{"formula": "TaWMoRu", "sg": "F-43m", "case": "+3% (001) biaxial strain, out-of-plane dimension fixed", "xc": "PBEsol", "DOS within ~0.2 eV of EF [states/eV per atom]": 0.835, "⟨vF⟩ [10⁵ m/s]": 3.590, "E_strained − E_unstrained [meV/atom]": 52.42, "direction-averaged in-plane stress σip (positive for tension) [GPa]": 17.08}